First-principles data

- interstitial H in amorphous In-Zn oxide (In:Zn = 1:3), charge -1, with H bonded to Zn at 1.69 Å, In at 1.87 Å, and 2.41 Å from the nearest O: DFT-r2SCAN (remark: a learned potential made the glass; this method's wavenumbers just missed their lab check) highest harmonic wavenumber of H 1528 cm-1, Bader charge of H -0.41 e